Computed values

With r2SCAN, we obtain for Mn replacing vanadium (Mn(V)) (site 2 of 3) in V5Cr (space group Cmmm) (x_Mn = 10%) an a-axis length of 4.023 Å, a b of 12.79 Å, a lattice parameter c of 2.938 Å, an avg. dopant–NN distance (14 neighbors) of 2.704 Å and a change in cell volume per atom of -2.351 %. With HSE06, we obtain for the (110) facet of In2AlP3 (space group Cmc21) (d_slab = 11.9 Å) a conduction band minimum below the vacuum level of 3.49 eV.